Computed values

When monoclinic silver zinc phosphate (P21/c) is calculated with r2SCAN, the avg. on-site spring constant k of Ag is 60 N/m, the avg. on-site spring constant k of Zn is 188 N/m, the avg. on-site spring constant k of P is 976 N/m and the avg. on-site spring constant k of O is 337 N/m.

We ran r2SCAN on tetragonal KCo2Se2 (I4/mmm) and found that its avg. on-site spring constant k of K is 27 N/m, its avg. on-site spring constant k of Co is 103 N/m and its avg. on-site spring constant k of Se is 119 N/m.

When orthorhombic Mg2NiO3 (Immm) is calculated with r2SCAN+U, the avg. on-site spring constant k of Mg is 188 N/m, the avg. on-site spring constant k of Ni is 210 N/m and the avg. on-site spring constant k of O is 195 N/m.

When Li2SeO4·H2O (P21) is calculated with r2SCAN, the avg. on-site spring constant k of Li is 77 N/m, the avg. on-site spring constant k of H is 278 N/m, the avg. on-site spring constant k of Se is 994 N/m and the avg. on-site spring constant k of O is 336 N/m.

We ran r2SCAN on tetragonal gadolinium oxychloride (P4/nmm) and found that its avg. on-site spring constant k of Gd is 199 N/m, its avg. on-site spring constant k of O is 181 N/m and its avg. on-site spring constant k of Cl is 63 N/m.

When rhombohedral Ba3Bi2Te2S4 (R-3m) is calculated with r2SCAN+rVV10, the avg. on-site spring constant k of Ba is 77 N/m, the avg. on-site spring constant k of Bi is 75 N/m, the avg. on-site spring constant k of Te is 76 N/m and the avg. on-site spring constant k of S is 60 N/m.

We ran r2SCAN on monoclinic MgBe2Se3 (Cc) and found that its avg. on-site spring constant k of Mg is 112 N/m, its avg. on-site spring constant k of Be is 108 N/m and its avg. on-site spring constant k of Se is 146 N/m.

When Cr3B7O13Br (F-43c) is calculated with r2SCAN+U, the avg. on-site spring constant k of Cr is 202 N/m, the avg. on-site spring constant k of B is 525 N/m, the avg. on-site spring constant k of O is 429 N/m and the avg. on-site spring constant k of Br is 45 N/m.

When monoclinic Ca5SnTe6 (C2/m) is calculated with r2SCAN+rVV10, the avg. on-site spring constant k of Ca is 62 N/m, the avg. on-site spring constant k of Sn is 49 N/m and the avg. on-site spring constant k of Te is 70 N/m.

When trigonal Ca2H3Br (P-3m1) is calculated with r2SCAN, the avg. on-site spring constant k of Ca is 91 N/m, the avg. on-site spring constant k of H is 49 N/m and the avg. on-site spring constant k of Br is 50 N/m.

We ran r2SCAN on hexagonal BaAs2O6 (P63/mcm) and found that its avg. on-site spring constant k of Ba is 108 N/m, its avg. on-site spring constant k of As is 580 N/m and its avg. on-site spring constant k of O is 267 N/m.

When rhombohedral Y6RhO12 (R-3) is calculated with r2SCAN, the avg. on-site spring constant k of Y is 225 N/m, the avg. on-site spring constant k of Rh is 542 N/m and the avg. on-site spring constant k of O is 173 N/m.

When rhombohedral HgCdSeS (R3m) is calculated with r2SCAN+rVV10, the avg. on-site spring constant k of Hg is 74 N/m, the avg. on-site spring constant k of Cd is 86 N/m, the avg. on-site spring constant k of Se is 118 N/m and the avg. on-site spring constant k of S is 116 N/m.

When RhSb3S8 (R-3m) is calculated with r2SCAN+rVV10, the avg. on-site spring constant k of Rh is 275 N/m, the avg. on-site spring constant k of Sb is 163 N/m and the avg. on-site spring constant k of S is 104 N/m.

When Heusler Ru2TiSn is calculated with r2SCAN, the avg. on-site spring constant k of Ru is 220 N/m, the avg. on-site spring constant k of Ti is 158 N/m and the avg. on-site spring constant k of Sn is 235 N/m.

When orthorhombic aluminum tetraoxycarbide (Cmc21) is calculated with r2SCAN, the avg. on-site spring constant k of Al is 376 N/m, the avg. on-site spring constant k of C is 375 N/m and the avg. on-site spring constant k of O is 298 N/m.

We ran r2SCAN+rVV10 on Ba5Bi3 (P63/mcm) and found that its avg. on-site spring constant k of Ba is 44 N/m and its avg. on-site spring constant k of Bi is 54 N/m.

When Na2GdCl5 (Pnma) is calculated with r2SCAN, the avg. on-site spring constant k of Na is 16 N/m, the avg. on-site spring constant k of Gd is 156 N/m and the avg. on-site spring constant k of Cl is 59 N/m.

When orthorhombic Na2PdS2 (Cmc21) is calculated with r2SCAN, the avg. on-site spring constant k of Na is 33 N/m, the avg. on-site spring constant k of Pd is 196 N/m and the avg. on-site spring constant k of S is 118 N/m.

We ran r2SCAN+rVV10 on TiO(IO3)2 (Cmc21) and found that its avg. on-site spring constant k of Ti is 340 N/m, its avg. on-site spring constant k of I is 576 N/m and its avg. on-site spring constant k of O is 216 N/m.

We ran r2SCAN on monoclinic silver arsenate (C2/c) and found that its avg. on-site spring constant k of Ag is 84 N/m, its avg. on-site spring constant k of As is 700 N/m and its avg. on-site spring constant k of O is 224 N/m.

When orthorhombic strontium yttrium oxide (Cmcm) is calculated with r2SCAN, the avg. on-site spring constant k of Sr is 126 N/m, the avg. on-site spring constant k of Y is 240 N/m and the avg. on-site spring constant k of O is 140 N/m.

When rhombohedral CrVMo2O6 (R3) is calculated with r2SCAN+U, the avg. on-site spring constant k of Cr is 307 N/m, the avg. on-site spring constant k of V is 261 N/m, the avg. on-site spring constant k of Mo is 357 N/m and the avg. on-site spring constant k of O is 216 N/m.

When hexagonal KZnAs (P63/mmc) is calculated with r2SCAN+rVV10, the avg. on-site spring constant k of K is 33 N/m, the avg. on-site spring constant k of Zn is 105 N/m and the avg. on-site spring constant k of As is 121 N/m.

When Co2GaAl (Fm-3m) is calculated with r2SCAN, the avg. on-site spring constant k of Co is 176 N/m, the avg. on-site spring constant k of Ga is 176 N/m and the avg. on-site spring constant k of Al is 169 N/m.

We ran r2SCAN on Zr2RuPdSb2 (I-42d) and found that its avg. on-site spring constant k of Zr is 174 N/m, its avg. on-site spring constant k of Ru is 203 N/m, its avg. on-site spring constant k of Pd is 150 N/m and its avg. on-site spring constant k of Sb is 169 N/m.

When monoclinic Ag2Ni3F8 (C2/m) is calculated with r2SCAN+U, the avg. on-site spring constant k of Ag is 59 N/m, the avg. on-site spring constant k of Ni is 238 N/m and the avg. on-site spring constant k of F is 111 N/m.

We ran r2SCAN+rVV10 on monoclinic CrSbSe4 (C2/m) and found that its avg. on-site spring constant k of Cr is 162 N/m, its avg. on-site spring constant k of Sb is 162 N/m and its avg. on-site spring constant k of Se is 108 N/m.

When cubic Ba2AgTaO6 (Fm-3m) is calculated with r2SCAN, the avg. on-site spring constant k of Ag is 255 N/m, the avg. on-site spring constant k of Ba is 90 N/m, the avg. on-site spring constant k of Ta is 401 N/m and the avg. on-site spring constant k of O is 151 N/m.

We ran r2SCAN on monoclinic SnGe2O6 (C2/c) and found that its avg. on-site spring constant k of Sn is 419 N/m, its avg. on-site spring constant k of Ge is 595 N/m and its avg. on-site spring constant k of O is 291 N/m.

When Cu2ZnGeTe4 (I-42m) is calculated with r2SCAN+rVV10, the avg. on-site spring constant k of Cu is 79 N/m, the avg. on-site spring constant k of Zn is 80 N/m, the avg. on-site spring constant k of Ge is 150 N/m and the avg. on-site spring constant k of Te is 130 N/m.

We ran r2SCAN+U on triclinic Mg2InWO6 (P1) and found that its avg. on-site spring constant k of Mg is 167 N/m, its avg. on-site spring constant k of In is 272 N/m, its avg. on-site spring constant k of W is 559 N/m and its avg. on-site spring constant k of O is 215 N/m.